Simulation summary

[rev-vdW-DF2] Rb2PdF6 (Fm-3m), under biaxial strain of -3% in the (001) plane: calculated minimum direct band gap = 2.113 eV
[DFT (LDA)] Si2GeO6 (C222): calculated minimum direct band gap = 4.668 eV